Task: estimate the WC result for a CdZnSeTe(11-20) slab (space group R3m) (d<sub>slab</sub> = 6.6 Å).
Answer: electron affinity (EA) 3.68 eV

Q: What does HSEsol give for a MgZn<sub>3</sub>O<sub>4</sub>(11-20) slab (space group R3m) (d<sub>slab</sub> = 4.8 Å)?
A: The electron affinity (EA) is 3.49 eV.